DFT results

When CoPdSi2 [P2_1] (-1.2% uniaxial strain along [100]) is calculated with DFT (PBEsol), the unit cell dimension a is 4.545 Å, the unit-cell edge length b is 4.638 Å, the cell parameter along the c axis is 4.639 Å, the D_calc is 7.526 g/cc, the mean nearest-neighbour distance is 2.382 Å and the min. Co–1NN distance is 2.350 Å. When Y2Sc2Al3N7 [R-3m] (+2.4% biaxial strain in the (0001) plane) is calculated with DFT (PBE), the unit cell dimension a is 3.239 Å, the cell parameter along the c axis is 53.37 Å, the D_calc is 4.589 g/cc, the mean nearest-neighbour distance is 2.234 Å, the min. Sc–1NN distance is 2.270 Å and the d_max from Sc to its first coordination shell is 2.280 Å. We ran DFT (PBE) on NiPd6Rh21 [P4mm] and found that its unit cell dimension a is 3.845 Å and its cell parameter along the c axis is 26.93 Å. When Ba6Mn3O14V [Amm2] is calculated with PBE+U, the unit cell dimension a is 5.695 Å, the unit-cell edge length b is 5.694 Å and the cell parameter along the c axis is 21.14 Å. When Sn3Ge5 [P3m1] is calculated with DFT (PBE), the unit cell dimension a is 4.307 Å, the cell parameter along the c axis is 28.26 Å, the D_calc is 5.261 g/cc, the mean nearest-neighbour distance is 2.593 Å, the min. Sn–1NN distance is 2.655 Å and the d_max from Sn to its first coordination shell is 2.859 Å. We ran PBE+U on Ag2FeGeO4 [Pc] and found that its unit cell dimension a is 5.670 Å, its unit-cell edge length b is 5.862 Å, its cell parameter along the c axis is 8.869 Å and its lattice angle β of the conventional cell is 127.3 deg. When BiLaO6Sc2 [P3m1] (at 7.5 GPa) is calculated with DFT (PBE), the unit cell dimension a is 3.617 Å, the cell parameter along the c axis is 11.62 Å, the D_calc is 6.732 g/cc, the mean nearest-neighbour distance is 2.189 Å, the min. La–1NN distance is 2.293 Å and the d_max from La to its first coordination shell is 2.481 Å. When FNiV [R3m] (-2.25% biaxial strain in the (0001) plane) is calculated with DFT (PBE), the unit cell dimension a is 2.561 Å, the cell parameter along the c axis is 17.75 Å, the D_calc is 6.354 g/cc, the mean nearest-neighbour distance is 2.202 Å, the min. Ni–1NN distance is 2.465 Å and the d_max from Ni to its first coordination shell is 2.561 Å. We ran DFT-LDA on Au2HgSn [P-6m2] (at 1 GPa) and found that its unit cell dimension a is 4.238 Å, its cell parameter along the c axis is 16.58 Å, its D_calc is 13.78 g/cc, its mean nearest-neighbour distance is 2.778 Å, its min. Hg–1NN distance is 2.799 Å and its d_max from Hg to its first coordination shell is 2.806 Å. When a 2D slab of germanium monosulfide is calculated with r2SCAN meta-GGA, the unit cell dimension a is 3.533 Å, the unit-cell edge length b is 4.680 Å, the mean nearest-neighbour distance is 2.407 Å, the thickness excluding van der Waals radii is 2.606 Å, the min. S–1NN distance is 2.407 Å and the d_max from S to its first coordination shell is 2.411 Å. We ran DFT (PBEsol) on W2Ni [Fm-3m] and found that its unit cell dimension a is 5.713 Å, its D_calc is 15.19 g/cc and its mean nearest-neighbour distance is 2.474 Å. We ran PBE+D3(BJ) on InNbS2Se2 [Pm] and found that its unit cell dimension a is 5.797 Å, its unit-cell edge length b is 3.570 Å, its cell parameter along the c axis is 6.654 Å, its D_calc is 5.186 g/cc, its mean nearest-neighbour distance is 2.521 Å and its lattice angle β of the conventional cell is 91.70 deg.